DFT results

* orthorhombic ordered Cd$_{0.75}$Mg$_{0.25}$S in Cmmm, at the lattice parameters of Cd$_3$MgSe$_4$: GGA-PBEsol average nearest-neighbour interatomic distance 2.715 angstrom, ⟨d⟩ from the S site to its 6 NNs 2.801 angstrom
* trigonal ordered WS$_{1.5}$Se$_{0.5}$ in P3m1, (0001) plane strained biaxially by +1%, remaining dimensions unchanged: PBE+D3(BJ) average nearest-neighbour interatomic distance 2.436 angstrom, d$_{min}$(S–first shell) 2.413 angstrom, longest S–X distance (X = first-shell neighbor) 2.421 angstrom
* Ge3Si3N8 in C2, +2.4% uniaxial strain along [001], other dimensions held: DFT-LDA average nearest-neighbour interatomic distance 1.768 angstrom, d$_{min}$(Si–first shell) 1.738 angstrom, longest Si–X distance (X = first-shell neighbor) 1.766 angstrom
* tetragonal HgRb$_2$F$_4$ in I4/mmm, at the lattice parameters of Cs$_2$HgF$_4$: GGA-PBEsol average nearest-neighbour interatomic distance 2.460 angstrom, ⟨d⟩ from the Rb site to its 9 NNs 3.150 angstrom
* orthorhombic MoHfGe$_2$ in Pmmn, at the lattice parameters of HfTiGe$_2$: GGA-PBE average nearest-neighbour interatomic distance 2.671 angstrom, ⟨d⟩ from the Mo site to its 12 NNs 2.958 angstrom
* tetragonal Sn$_2$CdCa in P4/mmm, (001) plane strained biaxially by +2.4%, remaining dimensions unchanged: GGA-PBE average nearest-neighbour interatomic distance 3.353 angstrom, d$_{min}$(Ca–first shell) 3.353 angstrom, longest Ca–X distance (X = first-shell neighbor) 3.468 angstrom
* Sn$_3$Se$_5$S, two-dimensional (2D) nanosheet, under an in-plane biaxial strain of +2%: GGA-PBE average nearest-neighbour interatomic distance 2.704 angstrom, geometric thickness (center to center of the outermost atoms) 3.153 angstrom, d$_{min}$(Se–first shell) 2.745 angstrom, longest Se–X distance (X = first-shell neighbor) 2.769 angstrom
* TiSiO4 in F-43m, +1.5% biaxial strain in the (001) plane, other dimensions held: GGA-PBE average nearest-neighbour interatomic distance 1.678 angstrom, d$_{min}$(Ti–first shell) 1.829 angstrom, longest Ti–X distance (X = first-shell neighbor) 1.829 angstrom
* Sn2GeSi in Pmm2, +2% biaxial strain in the (001) plane, other dimensions held: DFT-LDA average nearest-neighbour interatomic distance 2.565 angstrom, d$_{min}$(Si–first shell) 2.498 angstrom, longest Si–X distance (X = first-shell neighbor) 2.614 angstrom
* orthorhombic In$_2$Sb$_2$PAs$_3$ in Pmm2, under +1.12% shear between [010] and [001]: GGA-PBEsol average nearest-neighbour interatomic distance 2.718 angstrom, d$_{min}$(Sb–first shell) 2.692 angstrom, longest Sb–X distance (X = first-shell neighbor) 3.100 angstrom
* rhombohedral BiAuSSe in R3m: PBE+D3(BJ) average nearest-neighbour interatomic distance 2.633 angstrom, ⟨d⟩ from the Bi site to its 7 NNs 3.095 angstrom
* FeSe (iron(II) selenide), two-dimensional (2D) nanosheet, under an in-plane biaxial strain of +3%: GGA-PBE (remark: doubtful) average nearest-neighbour interatomic distance 2.313 angstrom, geometric thickness (center to center of the outermost atoms) 2.654 angstrom, d$_{min}$(Fe–first shell) 2.313 angstrom, longest Fe–X distance (X = first-shell neighbor) 2.679 angstrom
* tetragonal ordered Sn$_{0.1}$Si$_{0.9}$ in I$\bar{4}$, at the lattice parameters of GeSi$_9$: r²SCAN average nearest-neighbour interatomic distance 2.342 angstrom, ⟨d⟩ from the Sn site to its 4 NNs 2.535 angstrom
* rhombohedral AlInNSb in R3m, under +1.5% shear between [0001] and [1$\bar{1}$00]: GGA-PBE average nearest-neighbour interatomic distance 2.174 angstrom, d$_{min}$(Al–first shell) 1.868 angstrom, longest Al–X distance (X = first-shell neighbor) 1.868 angstrom
* cubic CaTiO$_3$ (calcium titanate) in Pm$\bar{3}$m, at the lattice parameters of PbTiO$_3$: DFT-LDA average nearest-neighbour interatomic distance 2.106 angstrom, ⟨d⟩ from the Ca site to its 12 NNs 2.750 angstrom
* trigonal MoNbTi$_2$N$_4$ in P3m1, [1$\bar{1}$00] axis strained by +1%, remaining dimensions unchanged: GGA-PBE average nearest-neighbour interatomic distance 2.157 angstrom, d$_{min}$(Mo–first shell) 2.154 angstrom, longest Mo–X distance (X = first-shell neighbor) 2.173 angstrom